compound	symmetry	system	theory	remark	result
LaYAl$_{2}$O$_{6}$	I$\bar{4}$2m	(001)-plane biaxial strain: +3%, cell clamped out of plane	SevenNet-0 (machine-learned potential)	-	strain energy 22.15 meV per atom; mean in-plane stress σ$_{∥}$ (positive = tensile) 10.25 GPa
BiSbTe3	R-3m	+3% uniaxial strain along [1-100], other dimensions held	PBE+D3(BJ)	-	strain energy 6.694 meV per atom; σ (uniaxial, tension positive) 2.133 GPa
hexagonal Rb$_{3}$Sb	-	uniaxial strain ∥ [1$\bar{1}$00]: -3%	revPBE+D3	-	strain energy 2.091 meV per atom; σ (uniaxial, tension positive) -0.457 GPa
K2BiSbO6	R3	-4.5% biaxial strain in the (10-10) plane, other dimensions held	DFT-PBEsol	-	strain energy 33.17 meV per atom; mean in-plane stress σ$_{∥}$ (positive = tensile) -7.880 GPa
In$_{3}$AlN$_{3}$Sb	Pmm2	shear strain of +3.6% between the [100] and [001] directions	PET-OMat-S (machine-learned potential)	-	strain energy 3.680 meV per atom; τ$_{shear}$ 1.701 GPa
rock-salt LaS	-	-1% (001) biaxial strain	PET-OMat-S (machine-learned potential)	-	strain energy 3.208 meV per atom; mean in-plane stress σ$_{∥}$ (positive = tensile) -2.086 GPa
TiSiO$_{4}$	Cmmm	uniaxial strain ∥ [100]: -1.5%	DFT-PBE	-	strain energy 2.884 meV per atom; σ (uniaxial, tension positive) -6.285 GPa
ordered W$_{0.5}$Mo$_{0.5}$S$_{2}$	-	atomically thin sheet, biaxially strained in plane by +1.5%	PET-OMat-S (machine-learned potential)	-	strain energy 6.220 meV per atom; average in-plane stress (tensile positive) 2.232 N/m
LuGe2	Cmmm	+2% biaxial strain in the (100) plane, other dimensions held	SevenNet-l3i5 (machine-learned potential)	doubtful: it relaxed to a cell whose proportions differ from the given one's by over 8%	strain energy 7.498 meV per atom; mean in-plane stress σ$_{∥}$ (positive = tensile) 2.823 GPa
W3MoS4Se4	Pmm2	-1% biaxial strain in the (010) plane	PET-OMat-S+D3(BJ) (machine-learned potential)	-	strain energy 2.831 meV per atom; mean in-plane stress σ$_{∥}$ (positive = tensile) -2.488 GPa
η2-AlCu	-	uniaxial strain ∥ [100]: +1.6%	PET-OMAD-S (machine-learned potential)	-	strain energy 1.485 meV per atom; σ (uniaxial, tension positive) 2.192 GPa
ordered Ge$_{0.875}$Si$_{0.125}$	Pmm2	+3% (100) biaxial strain	GFN1-xTB (tight binding)	-	strain energy 16.42 meV per atom; mean in-plane stress σ$_{∥}$ (positive = tensile) 3.537 GPa
RuCoAl$_{2}$	I4/mmm	uniaxial strain ∥ [100]: -1%	MACE-MPA-0 (machine-learned potential)	-	strain energy 1.191 meV per atom; σ (uniaxial, tension positive) -3.012 GPa
sphalerite-type CdTe	-	uniaxial strain ∥ [001]: +1.2%	B3LYP+D3(BJ)	doubtful: it includes the strain energy of another functional's geometry	strain energy 0.172 meV per atom
ZnSiN$_{2}$	R3m	(0001)-plane biaxial strain: +2.4%, cell clamped out of plane	DFT (LDA)	-	strain energy 17.08 meV per atom; mean in-plane stress σ$_{∥}$ (positive = tensile) 10.57 GPa
Pb2ZrTiO6	Pmm2	+3.38% shear strain between [100] and [001]	DFT-PBE	-	strain energy 0.521 meV per atom; τ$_{shear}$ 0.678 GPa
MnZrO$_{3}$	R3c	-3% (0001) biaxial strain	rigid-ion Morse (force field)	-	strain energy 19.02 meV per atom; mean in-plane stress σ$_{∥}$ (positive = tensile) -8.364 GPa
Ta$_{2}$W	Fmmm	uniaxial strain ∥ [100]: -0.75%	EAM (force field)	-	strain energy 0.562 meV per atom; σ (uniaxial, tension positive) -1.396 GPa
tetradymite-type Sb2SeTe2	R-3m	+2.25% shear strain between [11-20] and [0001]	PBE+D3(BJ)	-	strain energy 1.467 meV per atom; τ$_{shear}$ 0.699 GPa
CuZr	Pm$\bar{3}$m	+1% (111) biaxial strain	PET-MAD-S 1.6 (machine-learned potential)	-	strain energy 1.494 meV per atom; mean in-plane stress σ$_{∥}$ (positive = tensile) 1.413 GPa
2H delafossite CuInO$_{2}$	-	+0.8% (11$\bar{2}$0) biaxial strain	DFT-PBEsol	-	strain energy 1.430 meV per atom; mean in-plane stress σ$_{∥}$ (positive = tensile) 2.124 GPa
LiSbO$_{2}$	Pmma	(001)-plane biaxial strain: +3%, cell clamped out of plane	DFT-PBE	doubtful	strain energy 12.88 meV per atom
ordered NbAs$_{0.5}$P$_{0.5}$	Cc	(001)-plane biaxial strain: +1.6%, cell clamped out of plane	MACE-MPA-0 (machine-learned potential)	-	strain energy 11.72 meV per atom; mean in-plane stress σ$_{∥}$ (positive = tensile) 6.667 GPa
C14 TaMn$_{2}$	-	+1.6% (0001) biaxial strain	CHGNet 0.3.0 (machine-learned potential)	-	strain energy 3.048 meV per atom; mean in-plane stress σ$_{∥}$ (positive = tensile) 2.226 GPa
CdMgSTe	R3m	+1% (10$\bar{1}$0) biaxial strain	DFT-PBE	-	strain energy 1.072 meV per atom; mean in-plane stress σ$_{∥}$ (positive = tensile) 0.660 GPa
La$_{4}$Y$_{2}$O$_{9}$	C2/m	-1.5% (001) biaxial strain	PET-OMat-S (machine-learned potential)	-	strain energy 5.209 meV per atom; mean in-plane stress σ$_{∥}$ (positive = tensile) -3.606 GPa
SiO$_{2}$	P6$_{3}$22	-1.2% (10$\bar{1}$0) biaxial strain	DFT-PBE	doubtful	strain energy 2.436 meV per atom; mean in-plane stress σ$_{∥}$ (positive = tensile) -2.006 GPa
D023 HfAl3	I4/mmm	+2% uniaxial strain along [001]	PET-OMat-S (machine-learned potential)	-	strain energy 2.992 meV per atom; σ (uniaxial, tension positive) 2.936 GPa
Ni4Cd3Si3	Pm	+2.4% biaxial strain in the (100) plane	SevenNet-l3i5 (machine-learned potential)	-	strain energy 9.339 meV per atom; mean in-plane stress σ$_{∥}$ (positive = tensile) 4.076 GPa
RbSn2AsBr2	P-6m2	+0.75% shear strain between [1-100] and [11-20]	PET-OMAD-S (machine-learned potential)	-	strain energy 0.032 meV per atom; τ$_{shear}$ 0.050 GPa
PbZrO3	Amm2	+1.6% biaxial strain in the (010) plane	PET-OMat-S (machine-learned potential)	-	strain energy 4.632 meV per atom; mean in-plane stress σ$_{∥}$ (positive = tensile) 2.956 GPa
Co$_{5}$Ni	P2/m	-0.75% (001) biaxial strain	DFT-PBEsol	doubtful	strain energy 2.068 meV per atom